Within a mean-field microkinetic model on optB88-vdW//rev-vdW-DF2 (worse than guessing on published processes), thermal ALD of ScSi on Sc/Si-terminated ScSi(010) (axes c < a < b) from Sc(acac)3, then SiH2I2 (doses: 10 Pa for 2 s then 100 Pa for 10 s, with 5 s purges, acac: acetylacetonate) (remark: this model missed its lab check; the model has no silicide that is richer in Si; the precursor already loosens a ligand as it lands; the model has no sink for the precursor's carbon, so any that stays limits growth; some by-products' volatility is assumed; saturation is unsure, as dense layers rebuild the surface; no growth of ScSi, with solid SiC favoured; that may be false, as this functional puts deposition too far uphill) is found to have a net Sc deposition per ALD cycle at 100 °C of 0.00 atoms/nm², a net Sc deposition per ALD cycle at 200 °C of 0.00 atoms/nm², a net Sc deposition per ALD cycle at 300 °C of 0.00 atoms/nm² and a net Sc deposition per ALD cycle at 400 °C of 0.00 atoms/nm².